{"compound": "W3MoS5Te3", "space_group": "Pm", "system": "substitutional arsenic on the sulfur site (As_S) (site 4 of 5), 1 in 10", "method": "r2SCAN+D3(BJ)-ATM", "theoretical energy gap between occupied and unoccupied states [eV]": 0.000}
{"compound": "V5O12", "space_group": "P1", "system": "neutral missing oxygen atom (Va_O) (site 8 of 12), 34-atom cell", "method": "DFT-r2SCAN", "theoretical energy gap between occupied and unoccupied states [eV]": 0.303}
{"compound": "Cd4Hg4S5Te3", "space_group": "Pm", "system": "substitutional zinc on the cadmium site (Zn_Cd) (site 1 of 4), 1 in 8", "method": "SOGGA11", "theoretical energy gap between occupied and unoccupied states [eV]": 0.188}
{"compound": "KFeFCl2", "space_group": "P4/mmm", "system": "S substituting for F, 1 in 6", "method": "PBE0", "theoretical energy gap between occupied and unoccupied states [eV]": 2.493, "net magnetic moment of the simulation cell (spin only) [μB]": 1, "largest single-site spin moment (m_max) [μB]": 3.796}
{"compound": "Cu2CdSnTe4", "space_group": "I-42m", "method": "DFT-HSE06", "theoretical energy gap between occupied and unoccupied states [eV]": 0.691}
{"compound": "GeBiTe3", "space_group": "P-1", "system": "substitutional phosphorus on the germanium site (P_Ge), 1 in 6", "method": "DFT-PBEsol", "theoretical energy gap between occupied and unoccupied states [eV]": 0.000}
{"compound": "Al3B3P4As2", "space_group": "P3m1", "system": "neutral arsenic-on-boron antisite (As_B) (next to 3 As and 1 P), 48-atom cell", "method": "DFT-PBEsol", "theoretical energy gap between occupied and unoccupied states [eV]": 0.000}
{"compound": "In2Ga2BAs5", "space_group": "Cm", "system": "neutral indium-on-arsenic antisite (In_As) (site 1 of 5), 50-atom cell", "method": "DFT-PBEsol", "theoretical energy gap between occupied and unoccupied states [eV]": 0.000}
{"compound": "Ga4As3Sb", "space_group": "P1", "system": "substitutional silicon on the gallium site (Si_Ga) (site 8 of 8), 1 in 16", "method": "DFT-r2SCAN", "theoretical energy gap between occupied and unoccupied states [eV]": 0.000}
{"compound": "Mn3Al9Si", "space_group": "P63/mmc", "method": "DFT-HSE06", "remark": "doubtful: the moment doesn't fit the electron count, so bands are partly filled on this k-mesh", "theoretical energy gap between occupied and unoccupied states [eV]": 0.000, "largest single-site spin moment (m_max) [μB]": 2.502}
{"compound": "LaPd6In", "space_group": "P4/mmm", "system": "substitutional tin on the indium site (Sn_In), 1 in 4", "method": "optB86b-vdW", "theoretical energy gap between occupied and unoccupied states [eV]": 0.000}
{"compound": "In5AlAs4Sb2", "space_group": "P1", "method": "MS0", "theoretical energy gap between occupied and unoccupied states [eV]": 0.037}
{"compound": "HgZnSeTe", "space_group": "P3m1", "system": "neutral mercury-on-zinc antisite (Hg_Zn) (next to 4 Te), 32-atom cell", "method": "MN12-SX", "theoretical energy gap between occupied and unoccupied states [eV]": 0.114}
{"compound": "Sc3CrS6", "space_group": "R-3", "system": "substitutional bromine on the sulfur site (Br_S), 16.7% Br", "method": "DFT-HSE06", "theoretical energy gap between occupied and unoccupied states [eV]": 2.002, "net magnetic moment of the simulation cell (spin only) [μB]": 4, "largest single-site spin moment (m_max) [μB]": 3.614}
{"compound": "ZrSnS2Se2", "space_group": "P-3m1", "method": "vdW-DF-cx", "theoretical energy gap between occupied and unoccupied states [eV]": 0.155}
{"compound": "Bi2Si3O9", "space_group": "P6_3/m", "system": "substitutional vanadium on the bismuth site, 1 in 4", "method": "PBEsol+U", "theoretical energy gap between occupied and unoccupied states [eV]": 1.692}
{"compound": "InGa3Te2Se2", "space_group": "R3m", "method": "PBEsol+D3(BJ)", "theoretical energy gap between occupied and unoccupied states [eV]": 0.137}
{"compound": "Sn4GeTe5", "space_group": "C2/m", "system": "neutral Sn-on-Te antisite (site 1 of 3), 30-atom cell", "method": "DFT-HSE06", "theoretical energy gap between occupied and unoccupied states [eV]": 0.000}
{"compound": "SbVO4", "space_group": "I4_1md", "method": "PBE0", "theoretical energy gap between occupied and unoccupied states [eV]": 2.461, "largest single-site spin moment (m_max) [μB]": 1.641}
{"compound": "Mg2SiO4", "space_group": "Cmc21", "system": "C substituting for O (site 1 of 4), 1 in 24", "method": "DD-r2SCANH", "theoretical energy gap between occupied and unoccupied states [eV]": 4.638}
{"compound": "BaSi2", "space_group": "P4_332", "system": "substitutional cesium on the barium site (Cs_Ba), 1 in 16", "method": "DFT-PBEsol", "theoretical energy gap between occupied and unoccupied states [eV]": 0.000}
{"compound": "W2STe3", "space_group": "P-3m1", "system": "substitutional molybdenum on the tungsten site (Mo_W) (next to 6 Te), 1 in 12", "method": "r2SCAN+rVV10", "theoretical energy gap between occupied and unoccupied states [eV]": 0.036}
{"compound": "Ge2Si3", "space_group": "Imma", "system": "neutral missing germanium atom (v_Ge) (next to 2 Ge and 2 Si), 50-atom cell", "method": "DFT (LDA)", "theoretical energy gap between occupied and unoccupied states [eV]": 0.000}
{"compound": "double perovskite Sr2CoTeO6", "system": "substitutional iron on the cobalt site (Fe_Co), 1 in 4", "method": "DFT-HSE06", "theoretical energy gap between occupied and unoccupied states [eV]": 1.569, "net magnetic moment of the simulation cell (spin only) [μB]": 13, "largest single-site spin moment (m_max) [μB]": 3.562}
{"compound": "rhombohedral As2Te3", "system": "substitutional bromine on the tellurium site (Br_Te) (6-fold site), 1 in 21", "method": "vdW-DF-cx", "theoretical energy gap between occupied and unoccupied states [eV]": 0.000}
{"compound": "Pb6SbSnS8", "space_group": "P1", "system": "close pair", "method": "WC", "theoretical energy gap between occupied and unoccupied states [eV]": 0.000}
{"compound": "Sn3Ge2Si7", "space_group": "P3m1", "method": "DFT-PBEsol", "theoretical energy gap between occupied and unoccupied states [eV]": 0.058}
{"compound": "Ra2CdBi2", "space_group": "C2/c", "system": "In substituting for Cd, 1 in 6", "method": "DFT-PBEsol", "theoretical energy gap between occupied and unoccupied states [eV]": 0.000}
{"compound": "Ta2O5", "space_group": "Pmmn", "system": "Pt substituting for Ta, 25% Pt", "method": "DD-r2SCANH", "remark": "doubtful: a hybrid seldom loses a moment, so this one has probably kept a false state from its start", "theoretical energy gap between occupied and unoccupied states [eV]": 0.000, "net magnetic moment of the simulation cell (spin only) [μB]": 0.002, "largest single-site spin moment (m_max) [μB]": 0.005}
{"compound": "MnHfF6", "space_group": "Fm-3m", "system": "neutral native hafnium interstitial (Hf_i), 32-atom cell", "method": "HISS", "theoretical energy gap between occupied and unoccupied states [eV]": 1.936, "net magnetic moment of the simulation cell (spin only) [μB]": 24, "largest single-site spin moment (m_max) [μB]": 4.457}
{"compound": "GeSi2", "space_group": "Pmna", "system": "B substituting for Si (next to 4 Si), 1 in 16", "method": "SOGGA", "remark": "doubtful", "theoretical energy gap between occupied and unoccupied states [eV]": 0.000}
{"compound": "CdHg2SeTe2", "space_group": "I-4m2", "method": "DFT (LDA)", "theoretical energy gap between occupied and unoccupied states [eV]": 0.000}